Computed values

compound, system, method, highest filled level relative to the vacuum (on the atom's side) [eV], lowest empty level relative to the vacuum (on the atom's side) [eV]
single Cs atom on suspended 1H-MoS2 monolayer with three S-column vacancies surrounding a single ring, "adsorption site, 75-atom periodic sheet", r2SCAN+rVV10, -4.82, -4.28
single Zr atom on free-standing monolayer 1H-MoSe2 with a single Mo vacancy, "adsorption site, 80-atom periodic sheet", HSE06+rVV10 on r2SCAN+rVV10 geometries, -4.61, -4.03